First-principles data

* Mo3Ru4Nb2 (P-3m1): HSE06 hybrid DFT density of states within about 0.2 eV of the Fermi level 0.662 states/eV per atom
* ZnCuPt2 (I4/mmm): DFT (PBEsol) density of states within about 0.2 eV of the Fermi level 0.366 states/eV per atom, mean Fermi velocity 7.708 10⁵ m/s, shear modulus (Hill average) 68.58 GPa, Young's modulus (Hill average) 185.9 GPa, elastic constant C11 294.7 GPa, elastic constant C12 175.5 GPa
* Ni2CaB2 (C2/c): HSE06 hybrid DFT density of states within about 0.2 eV of the Fermi level 0.145 states/eV per atom
* 1T-VTe2 (P-3m1), (0001)-plane biaxial strain: -4.5%, cell clamped out of plane: DFT-LDA density of states within about 0.2 eV of the Fermi level 0.883 states/eV per atom, mean Fermi velocity 2.953 10⁵ m/s, largest spin moment on one atom 0.000 μB
* hcp Fe (P63/mmc): vdW-DF-cx density of states within about 0.2 eV of the Fermi level 1.215 states/eV per atom, mean Fermi velocity 3.733 10⁵ m/s
* Nb2Zr2CB3 (Cmmm): optB88-vdW density of states within about 0.2 eV of the Fermi level 0.259 states/eV per atom
* SnAl2Rh2 (P-3m1): HSE06 hybrid DFT density of states within about 0.2 eV of the Fermi level 0.336 states/eV per atom, shear modulus (Hill average) 66.13 GPa, Young's modulus (Hill average) 174.4 GPa, elastic constant C11 262.5 GPa, elastic constant C12 112.3 GPa, elastic constant C13 107.6 GPa
* ZnPtSc (P-62m): DFT-LDA density of states within about 0.2 eV of the Fermi level 0.763 states/eV per atom
* Al3NiZnIrZr3 (P-6): SOGGA density of states within about 0.2 eV of the Fermi level 0.401 states/eV per atom
* Sn5Ge2Si3 (Imm2), (100)-plane biaxial strain: -2.4%, cell clamped out of plane: DFT (PBEsol) density of states within about 0.2 eV of the Fermi level 0.125 states/eV per atom, energy relative to the unstrained cell 13.12 meV/atom, mean in-plane stress, positive in tension -3.360 GPa
* Zn6ZrMg (P4/mmm): PBEsol+SOC density of states within about 0.2 eV of the Fermi level 0.541 states/eV per atom
* AlGaNAs (R3m): AM05 density of states within about 0.2 eV of the Fermi level 0.159 states/eV per atom, mean Fermi velocity 5.165 10⁵ m/s
* TiAlC2 (P4/mmm): DFT (PBEsol) density of states within about 0.2 eV of the Fermi level 0.518 states/eV per atom, mean Fermi velocity 4.342 10⁵ m/s, shear modulus (Hill average) 110.4 GPa, Young's modulus (Hill average) 284.8 GPa, elastic constant C11 392.4 GPa, elastic constant C12 173.9 GPa
* AlPd2Ba (Pmmn): DFT (PBEsol) (remark: doubtful) density of states within about 0.2 eV of the Fermi level 0.418 states/eV per atom
* ZnPt2Fe (P4/mmm): r2SCAN+rVV10 density of states within about 0.2 eV of the Fermi level 0.397 states/eV per atom, mean Fermi velocity 6.591 10⁵ m/s, spin polarisation near the Fermi level -42.00 %, largest spin moment on one atom 3.362 μB
* In4Ni3Cu (Im-3m): HSE06 hybrid DFT density of states within about 0.2 eV of the Fermi level 0.222 states/eV per atom